Within r²SCAN+rVV10, NbPo3 (Cmcm, #63) is found to have a formation energy of -0.2 eV/atom.

C4NNb5 (P3m1, #156) was studied in r²SCAN, where its formation energy equals -0.7 eV/atom.

lanthanum oxytelluride (I4/mmm, #139) was studied in r²SCAN+rVV10, where its formation energy equals -3.3 eV/atom.

Within r²SCAN+rVV10, AlBe4F22H4InK3NNa3Tl3 (P1, #1) is found to have a formation energy of -2.8 eV/atom.

Within r²SCAN+rVV10, As2La16O16Se2Te3 (C2/m, #12) is found to have a formation energy of -3.2 eV/atom.

Ge4HgO12Si3 (P63, #173) was studied in HSE06, where its formation energy equals -2.0 eV/atom.

Within r²SCAN+rVV10, Na4OI2 (I4/mmm) is found to have a formation energy of -1.5 eV/atom.

Zr6AlO (zirconium aluminum oxide) (R-3, #148) was studied in r²SCAN, where its formation energy equals -0.8 eV/atom.

Cs3Bi2NbV2O12 (C2/c) was studied in r²SCAN, where its formation energy equals -2.3 eV/atom.

Within r²SCAN, ThNiSi (thorium nickel silicide) (P63/mmc, #194) is found to have a formation energy of -0.8 eV/atom.

LaNb2O6 (Pmma) was studied in r²SCAN, where its formation energy equals -3.2 eV/atom.

Ag2BeSiTe4 (I-4, #82) was studied in r²SCAN+rVV10, where its formation energy equals -0.2 eV/atom.

Within HSEsol, In2NP (I-42d, #122) is found to have a formation energy of -0.1 eV/atom.

Within r²SCAN+rVV10, PbSe4 (lead selenide) (P1, #1) is found to have a formation energy of -0.2 eV/atom.

Within PBEsol, B2Ca2MgN4 (I-42d, #122) is found to have a formation energy of -1.1 eV/atom.

CeHf7O16 (cerium hafnium oxide) (P-1, #2) was studied in HSE06, where its formation energy equals -3.6 eV/atom.